r²SCAN+rVV10 predicts that C5H10N2O2 (space group P21/c) has a hole effective mass at 6° from the normal to the ab plane of 1.9 m0, a b-axis hole mass mh,b of 13 m0 and a valence-band hole effective mass at an angle of 6° to a of 31 m0.
r2SCAN predicts that LaNbRh2Bi2 (space group Pmn21) has a hole effective mass along the c axis of 0.82 m0, a hole effective mass along the a axis of 1.9 m0 and a b-axis hole mass mh,b of 14 m0.
r²SCAN+rVV10 gives ordered RbBr0.625Cl0.375 (space group R-3m) an in-plane (ab) hole effective mass of 5.5 m0 and a hole effective mass along the c axis of 12 m0.
r2SCAN gives CsNpO4 (space group P4/mmm) an in-plane (ab) hole effective mass of 3.1 m0 and a hole effective mass along the c axis of 1.4 m0.
r²SCAN+U predicts that RbInUCl6 (space group P-31c) has an in-plane (ab) hole effective mass of 3.1 m0 and a hole effective mass along the c axis of 42 m0.
r2SCAN gives RbCuBeSe2 (space group Cmme) a hole effective mass along the a axis of 0.30 m0, a hole effective mass along the c axis of 1.3 m0 and a b-axis hole mass mh,b of 6.8 m0.
r²SCAN+rVV10 gives LaGeSe3 (space group P21/c) a hole eff. mass (20° from [101]) of 0.60 m0, a b-axis hole mass mh,b of 1.4 m0 and a hole eff. mass (13° from [10−1]) of 1.5 m0.
r2SCAN gives BaH2Te2O8 (space group P21/c) a b-axis hole mass mh,b of 11 m0, a hole eff. mass (9° from [10−1]) of 19 m0 and an effective hole mass along a direction tilted 20° from the normal to the b–c plane of 28 m0.
r2SCAN gives Na3Sc3RhO8 (space group R-3m) an in-plane (ab) hole effective mass of 3.2 m0 and a hole effective mass along the c axis of 12 m0.
r2SCAN gives LiIn(CN2)2 (space group Pbcn) a hole effective mass along the a axis of 1.2 m0, a hole effective mass along the c axis of 1.7 m0 and a b-axis hole mass mh,b of 1.9 m0.
r²SCAN+U gives NiTaO4 (space group I41md) an in-plane (ab) hole effective mass of 2.0 m0 and a hole effective mass along the c axis of 2.4 m0.
r2SCAN predicts that AgBe4SbO7 (space group P63mc) has an in-plane (ab) hole effective mass of 2.5 m0 and a hole effective mass along the c axis of 6.0 m0.